DFT results

beta-Si<sub>3</sub>N<sub>4</sub> in #176, Zn<sub>Si</sub> center, charge -1, spin 1/2, about Cs symmetry, nucleus: Si with 4 N at 1.73 to 1.74 Å, 3.34 Å from the atom with the most spin, mean of 2 alike | PBEsol on HSE06 geometries (remark: the isotropic part lacks core polarization) | isotropic part of the ²⁹Si hyperfine tensor: 3.00 MHz | anisotropic part b of the silicon-29 hyperfine interaction (where A∥ = a + 2b): -0.50 MHz
Si-I, Hf<sub>i</sub> center, charge 0, spin 1, about C3v symmetry, nucleus: Si with 4 Si at 2.33 to 2.35 Å, 4.54 Å from the atom with the most spin, mean of 6 alike | HSE06 hybrid DFT (remark: the ground state is unsure; sensitive to the k-mesh; the isotropic part lacks core polarization) | isotropic part of the ²⁹Si hyperfine tensor: -10.4 MHz | anisotropic part b of the silicon-29 hyperfine interaction (where A∥ = a + 2b): -0.14 MHz